Calculated properties

Within r²SCAN+SOC, a neutral aluminum interstitial in trigonal LuAuAl [P31m, No. 157] (27 atoms per supercell, pure elements as reference) (remark: doubtful: it includes the strain energy of another functional's geometry) is found to have a formation energy E_f of 2.76 eV.
Within DD-r²SCANH, a neutral O vacancy (site 2 of 2) in MgMnSe2O8 [I-4m2] (36-atom cell) is found to have a computed largest spacing between adjacent energy levels near the Fermi level of 4.801 eV, a computed ε(lowest unoccupied) − ε(highest occupied) of 4.801 eV, a total spin magnetic moment of the cell of 15 μB and a maximum local spin moment of 4.653 μB.
trigonal TiPtS₄ [P3̄m1, No. 164] was studied in rVV10, where its electronic density of states near the Fermi level (within about 0.4 eV) equals 0.259 states/eV per atom.
Within r²SCAN+D3(BJ)+SOC, monoclinic Sc₅SbSe₄ [C2/m, No. 12] is found to have an electronic density of states near the Fermi level (within about 0.4 eV) of 0.569 states/eV per atom.
A neutral tungsten monovacancy (site 2 of 3) in orthorhombic TaW₃S₂Se₆ [Pmm2, No. 25] (24-atom supercell) was studied in HSE06, where its electronic density of states near the Fermi level (within about 0.4 eV) equals 0.198 states/eV per atom.
A (101̄0)-oriented surface of hexagonal MnFeAs [P6̄2m, No. 189] (slab thickness = 10.7 Å) was studied in PBEsol, where its net spin moment equals 1.56 Bohr magnetons per atom.
orthorhombic RbTlAu₂I₄ [I222, No. 23] was studied in PBEsol (remark: doubtful), where its electron effective mass equals 0.78 m_0.
Within r2SCAN, a neutral copper antisite on the platinum site (6-fold site) in monoclinic Ca₃Pt₇Cu₂ [C2/m, No. 12] (36-atom supercell) is found to have an electronic density of states near the Fermi level (within about 0.4 eV) of 0.487 states/eV per atom.
Within r²SCAN+SOC, a neutral gallium monovacancy (next to 4 N) in orthorhombic InGa₂N₂As [Imm2, No. 44] (30 atoms per supercell, pure elements as reference) (remark: doubtful: it includes the strain energy of another functional's geometry) is found to have a formation energy E_f of 2.15 eV.
Within HSE06, germanium incorporated on the niobium sublattice in cubic BaNbO₃ (x_Ge = 12.5%) is found to have an electronic density of states near the Fermi level (within about 0.4 eV) of 0.218 states/eV per atom.
Within HSE06, neutral copper in an interstitial position in orthorhombic Ge₅Si₂C [Cmm2, No. 35] (32-atom supercell) is found to have an electronic density of states near the Fermi level (within about 0.4 eV) of 0.096 states/eV per atom.
Within HSE06, tetragonal Ta₂W₂VC₅ [I4/mmm, No. 139] (remark: doubtful: it includes the strain energy of another functional's geometry) is found to have a ΔH_f of -0.28 eV atom⁻¹.
Within HSE06, rhombohedral Ca₂Pd₃Au [R3̄m, No. 166] is found to have an electronic density of states near the Fermi level (within about 0.4 eV) of 0.311 states/eV per atom.
orthorhombic BeHg₃S₄ [Amm2, No. 38] was studied in PET-OMat-S (machine-learned potential), where its bulk elastic modulus equals 54 GPa.
La4PSb2As [Cmmm] was studied in r2SCAN, where its volume equals 32.1 Å^3/atom.
Within r2SCAN, copper incorporated on the manganese sublattice in orthorhombic LMP (LiMnPO₄) [Cmcm, No. 63] (on 1 of 4 sublattice sites) (remark: not the ground state; doubtful: the moment doesn't fit the electron count, so bands are partly filled on this k-mesh) is found to have a total spin magnetic moment of the cell of 15.24 μB and a maximum local spin moment of 4.480 μB.
Within revTPSS, the (010) surface of LaAlO3 [C2/c] (9.8 Å film) is found to have a conduction band minimum below the vacuum level of 2.17 eV.
tetragonal MoCu₄ [I4/mmm, No. 139] was studied in LDA, where its electronic density of states near the Fermi level (within about 0.2 eV) equals 0.410 states/eV per atom.
A sheet of BiTeSe4 [P-1] (2 layers) was studied in LDA (remark: doubtful: the cells may differ in a second way, such as a distortion that only some of them made, so their differences needn't come from the stated change), where its electronic density of states near the Fermi level (within about 0.2 eV) equals 0.446 states/eV per atom.
A two-dimensional crystal of monoclinic HfTaSe₂Te₂ [C2/m, No. 12] (2-layer slab) was studied in rVV10, where its work function Φ equals 4.57 eV.
Within HSE06, Bi3SbS6 [Cmc21] is found to have a ΔH_f of -0.23 eV atom⁻¹.
tetragonal CdSnS₂ [P4/mmm, No. 123] was studied in r2SCAN, where its electronic density of states near the Fermi level (within about 0.4 eV) equals 0.137 states/eV per atom.
Within r2SCAN, the (100) surface of Pd2PtGe2 [Cmc21] (3.8 Å film) is found to have a mean NN distance of 2.404 angstrom, a distance between the top and bottom atomic planes of the slab of 2.129 angstrom and a smallest interatomic separation of 2.352 angstrom.
P substituting for Te (next to 2 Cd and 2 Zn) in Cd3Zn2SeTe4 [F222] (1 in 12) was studied in PBEsol, where its computed largest spacing between adjacent energy levels near the Fermi level equals 0.712 eV and its computed ε(lowest unoccupied) − ε(highest occupied) equals 0.000 eV.
A neutral cesium monovacancy in tetragonal CsNiC₂N₂Cl [I4/mmm, No. 139] (28-atom supercell) was studied in TM, where its computed largest spacing between adjacent energy levels near the Fermi level equals 0.938 eV and its computed ε(lowest unoccupied) − ε(highest occupied) equals 0.000 eV.
Gallium incorporated on the germanium sublattice in tetragonal VWGeSi₃ [P4mm, No. 99] (on 1 of 4 sublattice sites) was studied in SOGGA, where its electronic density of states near the Fermi level (within about 0.4 eV) equals 0.338 states/eV per atom.
Within HSE06, Ca3W2N6 [I4/mmm] is found to have a computed bandgap of 0.00 eV.
Pd substituting for Ni in W2RuNi [P4/mmm] (1 in 8) was studied in r2SCAN, where its cell parameter a equals 3.823 angstrom, its length of lattice vector c equals 3.835 angstrom, its average distance from the impurity site to the 12 nearest atoms equals 2.739 angstrom and its lattice volume change on a per-atom basis equals 0.879 %.
A two-dimensional crystal of monoclinic MnCo₂Se₆ [C2/m, No. 12] (number of layers: 1) was studied in PBEsol+DMFT, where its largest paramagnetic-state d-shell local moment at long times equals 3.026 μB and its largest unscreened (instantaneous) d-shell local moment equals 3.286 μB.
A two-dimensional crystal of orthorhombic ordered GeS₀.₅Se₀.₅ [Pmc2₁, No. 26] (3-layer slab) was studied in PBE0@PBE (remark: doubtful), where its conduction band minimum below the vacuum level equals 2.96 eV.
Silicon incorporated on the arsenic sublattice in triclinic Cs₂Al₂As₂O₉ [P1̄, No. 2] (on 1 of 4 sublattice sites) was studied in HSE06, where its computed largest spacing between adjacent energy levels near the Fermi level equals 3.298 eV, its computed ε(lowest unoccupied) − ε(highest occupied) equals 2.648 eV, its total spin magnetic moment of the cell equals 1 μB and its maximum local spin moment equals 0.713 μB.
tetragonal Cu₅Al₂Si [I4/mmm, No. 139] was studied in r²SCAN+D4, where its ΔH_f equals -0.10 eV atom⁻¹.